{"compound": "LaTi2GaC", "space_group": "P4/mmm", "method": "PBEsol", "elastic constant C13 [GPa]": 32.77, "elastic constant C33 [GPa]": 197.8, "elastic constant C44 [GPa]": 22.11, "largest spin moment on one atom [μB]": 0.132, "Poisson's ratio (Hill average)": 0.300, "longitudinal speed of sound in a polycrystal [km/s]": 5.436}
{"compound": "cesium silver rhodium chloride (Cs2AgRhCl6)", "space_group": "No. 164", "method": "vdW-DF3-opt2", "elastic constant C13 [GPa]": 4.35, "elastic constant C33 [GPa]": 27.53, "elastic constant C44 [GPa]": 2.00, "Poisson's ratio (Hill average)": 0.322, "longitudinal speed of sound in a polycrystal [km/s]": 2.359, "transverse speed of sound in a polycrystal [km/s]": 1.210}
{"compound": "ordered Mg0.5Cd0.25Zn0.25Te", "space_group": "No. 82", "method": "PBEsol", "elastic constant C13 [GPa]": 34.57, "elastic constant C33 [GPa]": 52.19, "elastic constant C44 [GPa]": 19.92, "Poisson's ratio (Hill average)": 0.341, "longitudinal speed of sound in a polycrystal [km/s]": 3.538, "transverse speed of sound in a polycrystal [km/s]": 1.737}
{"compound": "HfTiNbIn", "space_group": "P4mm", "method": "PBEsol", "elastic constant C13 [GPa]": 94.64, "elastic constant C33 [GPa]": 145.9, "elastic constant C44 [GPa]": 72.82, "Poisson's ratio (Hill average)": 0.317, "longitudinal speed of sound in a polycrystal [km/s]": 4.415, "transverse speed of sound in a polycrystal [km/s]": 2.287}
{"compound": "Ti-V-Ni compound Ti2VNi", "space_group": "No. 123", "method": "PBEsol", "elastic constant C13 [GPa]": 126.3, "elastic constant C33 [GPa]": 223.6, "elastic constant C44 [GPa]": 71.48, "Drude plasma energy (mean over directions) [eV]": 5.059, "Drude plasma energy (in the basal plane) [eV]": 5.448, "Drude plasma energy (along c) [eV]": 4.173}
{"compound": "Mg2AuN", "space_group": "R3m", "method": "PBEsol", "elastic constant C13 [GPa]": 66.93, "elastic constant C33 [GPa]": 142.7, "elastic constant C44 [GPa]": 32.66, "Poisson's ratio (Hill average)": 0.322, "longitudinal speed of sound in a polycrystal [km/s]": 4.437, "transverse speed of sound in a polycrystal [km/s]": 2.273}
{"compound": "ScZrCu2", "space_group": "P4mm", "method": "HSE06", "elastic constant C13 [GPa]": 77.71, "elastic constant C33 [GPa]": 139.1, "elastic constant C44 [GPa]": 55.39, "Poisson's ratio (Hill average)": 0.310, "longitudinal speed of sound in a polycrystal [km/s]": 4.940, "transverse speed of sound in a polycrystal [km/s]": 2.590}
{"compound": "tetragonal lanthanum fluoride selenide", "method": "LDA", "elastic constant C13 [GPa]": 77.28, "elastic constant C33 [GPa]": 129.1, "elastic constant C44 [GPa]": 50.37, "Poisson's ratio (Hill average)": 0.299, "longitudinal speed of sound in a polycrystal [km/s]": 4.868, "transverse speed of sound in a polycrystal [km/s]": 2.608}
{"compound": "Zn-Mn-Sn compound ZnMnSn", "space_group": "No. 129", "method": "PBEsol", "remark": "not the ground state", "elastic constant C13 [GPa]": 58.69, "elastic constant C33 [GPa]": 204.4, "elastic constant C44 [GPa]": 34.10, "largest spin moment on one atom [μB]": 2.342, "Poisson's ratio (Hill average)": 0.287, "longitudinal speed of sound in a polycrystal [km/s]": 4.466}
{"compound": "PbGe2Si3N8", "space_group": "No. 166", "method": "PBEsol", "elastic constant C13 [GPa]": 88.69, "elastic constant C33 [GPa]": 463.3, "elastic constant C44 [GPa]": 150.3, "Poisson's ratio (Hill average)": 0.208, "longitudinal speed of sound in a polycrystal [km/s]": 8.214, "transverse speed of sound in a polycrystal [km/s]": 4.988}
{"compound": "Ru-Ni-Cu compound RuNiCu", "space_group": "No. 99", "method": "PBEsol", "elastic constant C13 [GPa]": 195.8, "elastic constant C33 [GPa]": 279.7, "elastic constant C44 [GPa]": 135.1, "largest spin moment on one atom [μB]": 0.298, "Poisson's ratio (Hill average)": 0.335, "longitudinal speed of sound in a polycrystal [km/s]": 5.813}
{"compound": "rubidium silver fluoride (RbAgF2)", "space_group": "No. 166", "method": "BEEF-vdW", "elastic constant C13 [GPa]": 14.73, "elastic constant C33 [GPa]": 48.88, "elastic constant C44 [GPa]": 1.54, "Poisson's ratio (Hill average)": 0.400, "longitudinal speed of sound in a polycrystal [km/s]": 2.389, "transverse speed of sound in a polycrystal [km/s]": 0.975}